Simulation summary

crystal & symmetry & case & method & result \\
\hline
ScPt₂Zn₃ & P6/mmm & - & r²SCAN & near-Fermi-level density of states (DOS, window half-width ≈ 0.4 eV) 0.465 states/eV per atom \\
Ca2La2Pd2CuAg & Cm & - & HSE & near-Fermi-level density of states (DOS, window half-width ≈ 0.4 eV) 0.566 states/eV per atom; VRH shear modulus G 19.03 GPa; VRH Young's modulus 50.52 GPa; highest zone-center phonon frequency of the computed cell 184.6 1/cm; E_mix (ref. CaLaPdCu and CaLaPdAg, both Amm2) 2.415 meV/atom; Poisson's ratio νH in the Hill approximation 0.327 \\
Ir₇Ga & Fm-3m & Zn dopant on a Ga site, 1/4 substitution & r²SCAN & near-Fermi-level density of states (DOS, window half-width ≈ 0.4 eV) 0.756 states/eV per atom \\
A15 V₃Pd & - & Li dopant on a vanadium site, 1/24 substitution & HSE12s & near-Fermi-level density of states (DOS, window half-width ≈ 0.4 eV) 0.754 states/eV per atom \\
CoPtGe2 & P21/m & - & vdW-DF2 & near-Fermi-level density of states (DOS, window half-width ≈ 0.4 eV) 0.337 states/eV per atom \\
PtIn2 & Fm-3m & Ga substituting for In, 6.25% Ga & N12 & near-Fermi-level density of states (DOS, window half-width ≈ 0.4 eV) 0.416 states/eV per atom \\
MnFeZrSi₂ & I-4m2 & Ti dopant on a Zr site, 1/5 substitution & r²SCAN+rVV10 & near-Fermi-level density of states (DOS, window half-width ≈ 0.4 eV) 0.447 states/eV per atom; DOS spin polarization near EF 17.10 %; M_tot per cell 24.01 Bohr magnetons; highest spin moment of any atom 2.759 Bohr magnetons \\
RuCo₂Ni₃Al₆ & I4mm & neutral Co vacancy (14-fold site), supercell of 24 atoms & HISS & near-Fermi-level density of states (DOS, window half-width ≈ 0.4 eV) 0.186 states/eV per atom; DOS spin polarization near EF -0.45 %; M_tot per cell 4.097 Bohr magnetons; highest spin moment of any atom 1.577 Bohr magnetons \\